Simulation summary

* tetragonal Ti₈PdAuZn₂ (I4/mmm): PBEsol lowest optical phonon at the zone centre (negative if imaginary) 11.65 cm⁻¹
* cubic ScNi₄Zn (F-43m), +1.5% isotropic strain within the (001) plane: PBEsol volume 12 Å³/atom
* BaHSeI (P63mc): SevenNet-0 (machine-learned potential) shear modulus (Hill average) 3.00 GPa, Young's modulus (Hill average) 8.43 GPa, elastic constant C11 22.34 GPa, elastic constant C12 15.67 GPa, elastic constant C13 10.90 GPa, elastic constant C33 18.63 GPa
* tetragonal Co₂NiGe₃ (P4/mmm): PBEsol+DMFT largest lasting moment of a d shell in the paramagnet 0.313 μB, largest instantaneous moment of a d shell 1.373 μB, mass enhancement of the quasiparticles 1.470
* tetragonal GaAlPSb (P-4m2): r2SCAN calculated smallest direct gap 0.711 eV
* monoclinic GeSe₃ (P2₁/m): SevenNet-l3i5 (machine-learned potential) (remark: doubtful: it includes the strain energy of another functional's geometry) formation energy 0.0 eV/atom
* β-CrPO4 (Cmcm), spins alternating (010) planes: PBEsol magnetic moment 0.0 μB/atom
* rhombohedral GeBi₂Te₄ (R-3m), -1% isotropic strain within the (10-10) plane: TASK hole mass (harmonic mean over directions) 0.134 m_e